Calculated properties

Within r2SCAN on r2SCAN+rVV10 geometries, a surface O atom (bonded to H and Hf, and to Al of the adsorbate; 0.1 Å above the adsorbate-free surface's top heavy atom) beside intact adsorbed AlCl3 on OH-terminated m-HfO2(-111) (terminal OH: 2.3 nm⁻², bridging OH: 2.3 nm⁻²) (coverage 0.76 per nm²) is found to have an O Bader charge (ground state) of -1.39 e and a Q_Bader of O (final state, incl. core-hole charge) of -0.87 e.
A surface O atom (bonded to Si, and to Hf of the adsorbate; 0.3 Å below the adsorbate-free surface's top heavy atom; one of 2 alike) beside reacted Hf(OMe)4 (split into C3H9HfO3 (on O and Si) and CH3O (on Si)) on dried amorphous SiO2, with strained, exposed Si and 1.4 free OH per nm² (coverage 0.69 per nm²) was studied in r2SCAN on r2SCAN+rVV10 geometries (remark: one small patch, and a learned potential made the glass; the surface is metastable, as it has a lower form; other products may be lower), where its O Bader charge (ground state) equals -1.51 e, its Q_Bader of O (final state, incl. core-hole charge) equals -0.84 e and its spread of the O 1s initial-state shifts across like atoms (highest minus lowest) equals 0.13 eV.
An aluminum–oxygen divacancy (V_Al–V_O) in alpha-aluminum(III) oxide (charge -1) was studied in DFT (r2SCAN), where its average Bader charge of 2 O atoms 2.3 Å from the defect center equals -1.65 e, its Bader charge of one Al atom 2.3 Å from the defect center equals 2.49 e, its average Bader charge of 2 O atoms 2.4 Å from the defect center equals -1.64 e, its Bader charge of one O atom 2.6 Å from the defect center equals -1.68 e, its Bader charge of one Al atom 2.7 Å from the defect center equals 2.48 e and its Bader charge of one Al atom 2.8 Å from the defect center equals 2.48 e.
Within DFT (r2SCAN), a Si–vacancy defect pair (Si_Ga–V_Zn) in indium gallium zinc oxide (No. 10) (Ga and Zn ordered in rows, charge -1) is found to have a Bader charge of one O atom 1.1 Å from the defect center of -1.49 e, an average Bader charge of 2 O atoms 2.4 Å from the defect center of -1.49 e, a Bader charge of one O atom 2.5 Å from the defect center of -1.22 e, a Bader charge of one O atom 2.8 Å from the defect center of -1.27 e, a Bader charge of one Ga atom 2.8 Å from the defect center of 1.95 e and an average Bader charge of 2 Zn atoms 2.8 Å from the defect center of 1.33 e.
A surface O atom (bonded to H and 2 Zr; level with the surface's top heavy atom; one of 4 alike) of monoclinic ZrO2(001) hydroxylated to 7.5 bridged OH groups/nm² was studied in r2SCAN on r2SCAN+rVV10 geometries, where its O Bader charge (ground state) equals -1.30 e and its Q_Bader of O (final state, incl. core-hole charge) equals -0.85 e.
A N–N defect pair (N_O–N_O) in beta-gallium sesquioxide (charge 0, on the O site with 3 Ga at 1.84 to 1.94 Å) was studied in DFT (r2SCAN), where its average Bader charge of 2 O atoms 5.1 Å from the defect center equals -1.31 e.
An O atom (bonded to 2 W at 2.03 to 2.17 Å and 2 Zr at 2.13 to 2.20 Å; 2.4 Å from the defect's centre; 1.5 Å outside the electrode's outer plane that the polarization points towards) at interstitial H (0.4 Å outside the electrode's outer plane that the polarization points towards) in a stack of orthorhombic Hf0.5Zr0.5O2 capacitor with W(001) electrodes and 6.0 excess oxygen atoms per nm² was studied in DFT (r2SCAN) (remark: one small model of the interface; the stack has a lower, rebuilt form), where its O Bader charge (ground state) equals -1.27 e.